Simulation summary

HSE06 (relaxed in HSE06) gives one Cl atom replacing one O atom in amorphous In-Zn oxide (In:Zn atomic ratio 2:1) (at an O site originally bonded to In at 2.10 Å, In at 2.18 Å, In at 2.26 Å, In at 2.26 Å) (remark: a learned potential made the glass; not checked against measurements; one site in one model) a Fermi level, counted upwards from the conduction band minimum, at which the ion takes two electrons and parts into a neutral O vacancy and a distant ion (charge +1) of 0.69 eV.
HSE06 (relaxed in HSE06) predicts that Cl on O's site in amorphous In-Ga-Zn oxide (In:Ga:Zn = 3:1:1) (at an O site originally bonded to Ga at 1.85 Å, Ga at 1.95 Å, In at 2.16 Å) (remark: a learned potential made the glass; not checked against measurements; one site in one model) has a Fermi level, counted upwards from the conduction band minimum, at which the ion takes two electrons and parts into a neutral O vacancy and a distant ion (charge +1) of 1.17 eV.
HSE06 predicts that F on O's site in amorphous In-Ga oxide (In:Ga = 1:2) (at an O site originally bonded to Ga at 1.83 Å, In at 2.06 Å, In at 2.15 Å) (remark: a learned potential made the glass; not checked against measurements; one site in one model; it settled at another place or with other bonds; includes a lasting rearrangement of the glass) has a Fermi level, counted upwards from the conduction band minimum, at which the ion takes two electrons and parts into a neutral O vacancy and a distant ion (charge +1) of 0.15 eV.
HSE06 predicts that a single F-for-O substitution in an amorphous oxide with cation composition In:Ga:Zn = 1:3:6 (at an O site originally bonded to Ga at 1.84 Å, Zn at 1.99 Å, Zn at 2.01 Å, Zn at 2.07 Å) (remark: a learned potential made the glass; not checked against measurements; one site in one model) has a Fermi level, counted upwards from the conduction band minimum, at which the ion takes two electrons and parts into a neutral O vacancy and a distant ion (charge +1) of 0.47 eV.
r2SCAN predicts that one Cl atom replacing one O atom in amorphous In-Zn oxide (In:Zn atomic ratio 1:5) (at an O site originally bonded to Zn at 1.98 Å, Zn at 2.01 Å, In at 2.16 Å, In at 2.23 Å) (remark: a learned potential made the glass; not checked against measurements; one site in one model; may include the glass's own relaxation) has a Fermi level, counted upwards from the conduction band minimum, at which the ion takes two electrons and parts into a neutral O vacancy and a distant ion (charge +1) of 1.11 eV.
HSE06 (relaxed in HSE06) predicts that F on O's site in amorphous In-Ga-Zn oxide (In:Ga:Zn = 5:1:3) (at an O site originally bonded to Ga at 1.88 Å, In at 2.16 Å, In at 2.18 Å, In at 2.23 Å) (remark: a learned potential made the glass; not checked against measurements; one site in one model) has a Fermi level, counted upwards from the conduction band minimum, at which the ion takes two electrons and parts into a neutral O vacancy and a distant ion (charge +1) of 1.00 eV.
DD-PBE0 predicts that Cl on O's site in amorphous In-Ga-Zn oxide (In:Ga:Zn = 1:1:4) (at an O site originally bonded to Ga at 1.85 Å, Ga at 1.85 Å, Zn at 1.92 Å) (remark: a learned potential made the glass; not checked against measurements; one site in one model) has a Fermi level, counted upwards from the conduction band minimum, at which the ion takes two electrons and parts into a neutral O vacancy and a distant ion (charge +1) of -0.22 eV.
HSE06 (relaxed in HSE06) gives one F atom replacing one O atom in amorphous In-Ga oxide (In:Ga atomic ratio 1:1) (at an O site originally bonded to Ga at 1.82 Å, In at 2.03 Å, Ga at 2.11 Å) (remark: a learned potential made the glass; not checked against measurements; one site in one model) a Fermi level, counted upwards from the conduction band minimum, at which the ion takes two electrons and parts into a neutral O vacancy and a distant ion (charge +1) of 0.37 eV.
DD-PBE0 predicts that Cl on O's site in amorphous In-Ga-Zn oxide (In:Ga:Zn = 5:1:6) (mean over sites) (remark: a learned potential made the glass; not checked against measurements; some of the neutral vacancies are shallow in r2SCAN, and may ionise in a larger cell) has a Fermi level, counted upwards from the conduction band minimum, at which the ion takes two electrons and parts into a neutral O vacancy and a distant ion (charge +1) of 0.30 eV.
HISS gives one F atom replacing one O atom in amorphous In-Ga oxide (In:Ga atomic ratio 1:5) (at an O site originally bonded to Ga at 1.84 Å, Ga at 1.90 Å, Ga at 1.98 Å) (remark: a learned potential made the glass; not checked against measurements; one site in one model) a Fermi level, counted upwards from the conduction band minimum, at which the ion takes two electrons and parts into a neutral O vacancy and a distant ion (charge +1) of 0.22 eV.
r2SCAN gives a single F-for-O substitution in an amorphous oxide with cation composition In:Ga:Zn = 3:2:1 (at an O site originally bonded to Ga at 1.82 Å, Zn at 1.88 Å, In at 2.14 Å) (remark: a learned potential made the glass; not checked against measurements; one site in one model) a Fermi level, counted upwards from the conduction band minimum, at which the ion takes two electrons and parts into a neutral O vacancy and a distant ion (charge +1) of 0.68 eV.
DD-PBE0 predicts that one F atom replacing one O atom in amorphous In-Zn oxide (In:Zn atomic ratio 1:1) (at an O site originally bonded to Zn at 1.95 Å, In at 2.07 Å, Zn at 2.08 Å, In at 2.14 Å) (remark: a learned potential made the glass; not checked against measurements; one site in one model) has a Fermi level, counted upwards from the conduction band minimum, at which the ion takes two electrons and parts into a neutral O vacancy and a distant ion (charge +1) of 0.31 eV.
HISS gives F_O in a-Ga$_{2}$O$_{3}$ (at an O site originally bonded to Ga at 1.86 Å, Ga at 1.86 Å, Ga at 1.91 Å) (remark: a learned potential made the glass; not checked against measurements; one site in one model) a Fermi level, counted upwards from the conduction band minimum, at which the ion takes two electrons and parts into a neutral O vacancy and a distant ion (charge +1) of -0.72 eV.
r2SCAN gives Cl on O's site in amorphous In-Zn oxide (In:Zn = 5:1) (at an O site originally bonded to In at 2.04 Å, In at 2.11 Å, In at 2.15 Å) (remark: a learned potential made the glass; not checked against measurements; one site in one model) a Fermi level, counted upwards from the conduction band minimum, at which the ion takes two electrons and parts into a neutral O vacancy and a distant ion (charge +1) of 1.03 eV.
HSE06 (relaxed in HSE06) gives F on O's site in amorphous InGaZnO4 (at an O site originally bonded to Ga at 1.86 Å, Ga at 1.90 Å, Zn at 2.06 Å, In at 2.29 Å) (remark: a learned potential made the glass; not checked against measurements; one site in one model) a Fermi level, counted upwards from the conduction band minimum, at which the ion takes two electrons and parts into a neutral O vacancy and a distant ion (charge +1) of 0.46 eV.
HSE06 predicts that a single Cl-for-O substitution in an amorphous oxide with cation composition In:Ga:Zn = 1:2:1 (at an O site originally bonded to Zn at 1.93 Å, Zn at 1.94 Å, Zn at 2.01 Å, Ga at 2.02 Å) (remark: a learned potential made the glass; not checked against measurements; one site in one model) has a Fermi level, counted upwards from the conduction band minimum, at which the ion takes two electrons and parts into a neutral O vacancy and a distant ion (charge +1) of 1.01 eV.
HSE06 gives one F atom replacing one O atom in amorphous Ga-Zn oxide (Ga:Zn atomic ratio 2:1) (at an O site originally bonded to Ga at 1.82 Å, Ga at 1.84 Å, Zn at 1.95 Å) (remark: a learned potential made the glass; not checked against measurements; one site in one model; a lower form exists; includes a lasting rearrangement of the glass) a Fermi level, counted upwards from the conduction band minimum, at which the ion takes two electrons and parts into a neutral O vacancy and a distant ion (charge +1) of -0.24 eV.
HSE06 gives one F atom replacing one O atom in amorphous Ga-Zn oxide (Ga:Zn atomic ratio 1:1) (at an O site originally bonded to Ga at 1.84 Å, Ga at 1.86 Å, Zn at 1.94 Å) (remark: a learned potential made the glass; not checked against measurements; one site in one model) a Fermi level, counted upwards from the conduction band minimum, at which the ion takes two electrons and parts into a neutral O vacancy and a distant ion (charge +1) of 0.09 eV.
r2SCAN predicts that Cl on O's site in amorphous In-Ga oxide (In:Ga = 3:1) (at an O site originally bonded to In at 2.06 Å, In at 2.07 Å, In at 2.10 Å) (remark: a learned potential made the glass; not checked against measurements; one site in one model) has a Fermi level, counted upwards from the conduction band minimum, at which the ion takes two electrons and parts into a neutral O vacancy and a distant ion (charge +1) of 1.17 eV.
r2SCAN gives F on O's site in amorphous In-Ga-Zn oxide (In:Ga:Zn = 3:1:2) (at an O site originally bonded to In at 2.10 Å, In at 2.18 Å, In at 2.21 Å, In at 2.27 Å) (remark: a learned potential made the glass; not checked against measurements; one site in one model) a Fermi level, counted upwards from the conduction band minimum, at which the ion takes two electrons and parts into a neutral O vacancy and a distant ion (charge +1) of 1.05 eV.
HSE06 (relaxed in HSE06) gives one F atom replacing one O atom in amorphous Ga-Zn oxide (Ga:Zn atomic ratio 1:5) (at an O site originally bonded to Ga at 1.87 Å, Zn at 2.02 Å, Zn at 2.03 Å, Zn at 2.12 Å) (remark: a learned potential made the glass; not checked against measurements; one site in one model; includes a lasting rearrangement of the glass) a Fermi level, counted upwards from the conduction band minimum, at which the ion takes two electrons and parts into a neutral O vacancy and a distant ion (charge +1) of 0.65 eV.
HSE06 (relaxed in HSE06) gives one F atom replacing one O atom in amorphous Ga-Zn oxide (Ga:Zn atomic ratio 1:2) (at an O site originally bonded to Ga at 1.92 Å, Zn at 1.96 Å, Zn at 1.99 Å, Zn at 2.09 Å) (remark: a learned potential made the glass; not checked against measurements; one site in one model; includes a lasting rearrangement of the glass) a Fermi level, counted upwards from the conduction band minimum, at which the ion takes two electrons and parts into a neutral O vacancy and a distant ion (charge +1) of -0.08 eV.
HSE06 (relaxed in HSE06) gives F on O's site in amorphous In-Ga-Zn oxide (In:Ga:Zn = 1:1:2) (at an O site originally bonded to In at 2.04 Å, Zn at 2.07 Å, Zn at 2.10 Å, In at 2.17 Å) (remark: a learned potential made the glass; not checked against measurements; one site in one model) a Fermi level, counted upwards from the conduction band minimum, at which the ion takes two electrons and parts into a neutral O vacancy and a distant ion (charge +1) of 0.19 eV.
HSE06 gives F on O's site in amorphous Ga-Zn oxide (Ga:Zn = 5:1) (at an O site originally bonded to Ga at 1.83 Å, Ga at 1.84 Å, Ga at 1.92 Å) (remark: a learned potential made the glass; not checked against measurements; one site in one model; includes a lasting rearrangement of the glass) a Fermi level, counted upwards from the conduction band minimum, at which the ion takes two electrons and parts into a neutral O vacancy and a distant ion (charge +1) of -0.67 eV.
HISS predicts that F on O's site in amorphous In-Ga-Zn oxide (In:Ga:Zn = 2:1:3) (at an O site originally bonded to Ga at 1.78 Å, Zn at 1.88 Å, Zn at 1.97 Å) (remark: a learned potential made the glass; not checked against measurements; one site in one model) has a Fermi level, counted upwards from the conduction band minimum, at which the ion takes two electrons and parts into a neutral O vacancy and a distant ion (charge +1) of 0.41 eV.
HSE06 (relaxed in HSE06) predicts that F on O's site in amorphous In-Ga oxide (In:Ga = 2:1) (at an O site originally bonded to Ga at 1.90 Å, In at 2.03 Å, In at 2.18 Å) (remark: a learned potential made the glass; not checked against measurements; one site in one model) has a Fermi level, counted upwards from the conduction band minimum, at which the ion takes two electrons and parts into a neutral O vacancy and a distant ion (charge +1) of 0.92 eV.